Computed values

| formula | system | method | remark | soft-mode frequency along a [cm-1] | soft-mode frequency along b [cm-1] | soft-mode frequency along c [cm-1] | soft-mode share of the ionic permittivity along a | soft-mode share of the ionic permittivity along b | soft-mode share of the ionic permittivity along c |
|---|---|---|---|---|---|---|---|---|---|
| a (111) superlattice of perovskite SrTiO3 and LaScO3 | 2 and 2 cation planes in turn, stress-free, space group P1, pseudocubic axes a ≤ b ≤ c | DFT (LDA) | the same calculation in r2SCAN+rVV10 missed its lab check; the cell is polar, so this may be a frozen ferroelectric's response; omits the quantum motion that keeps real SrTiO3 non-polar | 152 | 158 | 158 | 0.14 | 0.15 | 0.16 |